{"formula": "4H-SiC(000-1) with bilayer-height steps and H termination away from the reaction site", "case": "reaction SiH2Cl* + H* → SiH2* + HCl(g) (elimination from an adsorbed fragment; the group's Cl leaves with the other site's H, and its Si atom bonds to that site) at an atom of a step's edge and the lower terrace's nearest (Si-SiH2Cl and C-H), surface cell area 2.62 nm²", "xc": "r2SCAN+rVV10", "transition-state interatomic distance of the Cl–H bond made in the reaction [Å]": 1.77, "transition-state interatomic distance of the Si–C bond made in the reaction [Å]": 2.09, "transition-state interatomic distance of the Si–Cl bond broken in the reaction [Å]": 3.03, "transition-state interatomic distance of the C–H bond broken in the reaction [Å]": 1.39, "lower bound on ν_imag at the transition state [cm⁻¹]": 961}
{"formula": "the aqueous cleavage of the Si-H bond of Si(SiH3)3-H (a cluster model of silicon) by acid hydrolysis with H3O⁺", "case": "3 further explicit waters, etchant at 1 mol/L, direct path with no adduct", "xc": "r2SCAN-D4/SMD//B3LYP-D4", "remark": "this method missed its lab check; the change with temperature is unreliable; probably too high, as the hydronium must stay beside the bond", "log10(k_Eyring/s⁻¹) per bond at 80 °C with 1 mol/L etchant": -7.0, "log10(k_Eyring/s⁻¹) per bond at 160 °C with 1 mol/L etchant": -4.9}
{"formula": "NH3* → NH2* + H* on Mo(110) already carrying 7.1 × 10¹⁴ CO/cm²", "case": "1.12 nm² surface supercell", "xc": "harmonic transition-state theory on RPBE//rev-vdW-DF2", "remark": "the layer rearranges into a higher form than its reference, and a lower one may exist", "decadic logarithm of the forward rate coefficient in s⁻¹ at 200 °C": 0.8, "decadic logarithm of the forward rate coefficient in s⁻¹ at 300 °C": 2.8, "decadic logarithm of the forward rate coefficient in s⁻¹ at 400 °C": 4.3, "common logarithm of the rate constant of the back reaction in s⁻¹ per site, at 300 °C and unit coverages": -0.4}
{"formula": "wurtzite GaN with 16.7% In on the cation sublattice", "case": "(0001) film, biaxial strain ε = -3%, one quasi-random cation arrangement in a Ga40In8N48 cell", "xc": "r2SCAN+rVV10", "density [g/cm³]": 6.639, "effective polar phonon wavenumber perpendicular to c [cm⁻¹]": 572, "effective frequency of polar phonons polarised along c [cm⁻¹]": 547}
{"formula": "reaction Rh(acac)(CO)* → Rh(acac)* + CO* on Rh(111)", "case": "acac: acetylacetonate", "xc": "r2SCAN+rVV10//rev-vdW-DF2", "remark": "this method puts whole depositions too far uphill; the slab's lower magnetic state isn't used", "reaction energy with each species adsorbed separately [eV]": 0.57}
{"formula": "zinc blende Ge0.5Si0.5", "sg": "F-43m", "case": "O(i), ordered structure, neutral charge state", "xc": "PBEsol (partly with r2SCAN force constants) + T-matrix", "remark": "not checked against measurements; from a small supercell, whose images affect the defect strongly; the real, disordered material conducts heat much less well; rough, as an atom is too loosely held to be harmonic", "phonon frequency at the scattering resonance [THz]": 0.85}
{"formula": "gas-phase ion-pair formation e⁻ + SiMe2(SiMe3) → SiMe2⁻ + SiMe3⁺ + e⁻", "xc": "ωB97M-V//ωB97X-D3(BJ)", "remark": "not checked against measurements", "thermochemical reaction threshold ΔE(0 K) [eV]": 7.99}
{"formula": "a free-standing (101) film of 5 cation layers cut from tetragonal (P42/nmc) HfO2", "case": "indexed on a 3.6 × 3.6 × 5.2 Å cell, with 1 × (3 O replaced by 2 N) on each face per 45 Å² cell", "xc": "r2SCAN+rVV10", "remark": "not checked against measurements", "bulk energy difference ΔE, parent phase minus monoclinic (P21/c) phase [meV per cation]": 127.8}
{"formula": "aqueous-phase Ge–H bond cleavage by H2O in a Ge(GeH3)(OH)2–H cluster representing germanium", "case": "in pure water, 3 extra waters treated explicitly, direct reaction without adduct formation, not the most favorable pathway found", "xc": "LC-ωPBE-D3(BJ)/SMD//B3LYP-D4", "remark": "this method missed its lab check; ωB97M-V's barriers for Ge and SiGe are far above those from measured etch rates", "Gibbs free energy of activation ΔG‡ at 25 °C for the greatest climb from the reactants or any previously reached minimum [kJ/mol]": 155.8}
{"formula": "TiO2 (rutile)", "case": "P42nm film, (100) orientation, in-plane lattice interpolated 50% from unstrained toward IrO2", "xc": "DFT (LDA)", "remark": "not checked against measurements; functionals give different space groups", "strain-induced energy change ΔE from the zero-stress state [meV per formula unit]": 48.5, "½(σ11 + σ22) in the film plane (positive when tensile) [GPa]": 5.9, "εin-plane imposed through the basal lattice constant (tensile strain positive) [%]": -1.23, "c-parameter misfit strain imposed on the film plane (+ tensile, − compressive) [%]": 3.78}
{"formula": "one added water molecule (whole or as two hydroxyls) in amorphous In-Ga oxide (In:Ga = 1:2)", "case": "at a site beside a void where it rests at charge 0 as two hydroxyls, with O bonded to In at 2.20 Å, In at 2.42 Å, In at 2.51 Å, and O bonded to Ga at 1.94 Å, Ga at 2.00 Å", "xc": "DD-PBE0", "remark": "a learned potential made the glass; not checked against measurements, and a related check on crystals missed; one site in one model", "total energy of the two-hydroxyl configuration minus that of the molecular configuration [eV]": -0.15}
{"formula": "perovskite SrTiO3 with 1 Zn for Ti and 2 La for Sr in 4 formula units", "case": "lowest arrangement found, stress-free, space group P1", "xc": "r2SCAN+rVV10", "remark": "not checked against measurements", "average bond length at the Zn sites [Å]": 2.065, "shortest Zn–X bond (X = any bonded atom) [Å]": 2.041, "effective CN of Zn atoms": 6, "largest deviation of Zn from its ideal lattice site [Å]": 0.07, "largest deviation of O from its ideal lattice site [Å]": 0.38}
{"formula": "H-covered InP(001)-2×2", "case": "reaction GaCl(g) → GaCl* (adsorption of a growth species), one H on each dimer, 1.39 nm² cell", "xc": "r2SCAN+rVV10", "remark": "its k-points omit Γ, so the gap may be too wide", "highest occupied level of the slab (before adsorption, relative to vacuum) [eV]": -5.05, "lowest unoccupied level of the slab (before adsorption, relative to vacuum) [eV]": -3.59, "highest occupied level of the slab (with the molecule adsorbed, relative to vacuum) [eV]": -5.09, "lowest unoccupied level of the slab (with the molecule adsorbed, relative to vacuum) [eV]": -3.56}
{"formula": "Ru (0001), bare", "case": "reaction [CH3O3S]* + HfCp(NMe2)3 → NMe2* + [CH3O3S]Hf(C5H5)(NMe2)2* (HfCp(NMe2)3 = (cyclopentadienyl)tris(dimethylamido)hafnium) at a full inhibitor layer of methanesulfonic acid (bound by MeSO3H → CH3SO3* + ½ H2; 5.7 per nm²), less one molecule per cell,, 1.57 nm² surface unit cell", "xc": "rev-vdW-DF2//r2SCAN+rVV10", "remark": "not checked against measurements; from a constrained structure, not a true saddle", "TS energy relative to separated reactants [eV]": 2.61, "surface reaction barrier starting from the adsorbed state [eV]": 3.18}
{"formula": "non-crystalline In–Ga–Zn oxide with [In]:[Ga]:[Zn] = 2:1:1", "case": "Zn atom (bonded to 4 O; 3.74 Å from the defect) at an O vacancy holding one H (charge -1; as H on metal; the missing O was bonded to 1 Ga and 2 Zn; nearest metals Zn at 1.6 Å, Ga at 1.6 Å, Zn at 2.2 Å, Zn at 2.6 Å and In at 3.3 Å)", "xc": "DFT-r2SCAN", "remark": "not checked against measurements; a learned potential made the glass; the structure isn't a minimum in HSE06; it may ionize in a larger cell; metals trap two of the electrons, and in HSE06 such forms are almost never as stable as charge +1; without the cell's charged background, about 0.2 eV higher per unit of positive charge; with the core hole its sign may differ", "Zn 1s XPS binding energy shift (initial-state approximation) referenced to the mean of all Zn sites in the defect-free film [eV]": 0.20, "initial-state ΔBE(Zn 1s) vs. the same atom without the defect [eV]": 0.03}
{"formula": "gallium–lutetium neutral-atom pair in isolation", "case": "lowest electronic state found, relative to the separated-atom limit", "xc": "scalar-relativistic r2SCAN", "remark": "not checked against measurements", "interaction energy at a separation of 0.35 Å [eV]": 7764.6, "interaction energy at a separation of 0.4 Å [eV]": 5221.1, "interaction energy at a separation of 0.45 Å [eV]": 3643.6, "interaction energy at a separation of 0.5 Å [eV]": 2612.8, "interaction energy at a separation of 0.6 Å [eV]": 1400.8, "interaction energy at a separation of 0.7 Å [eV]": 763.6}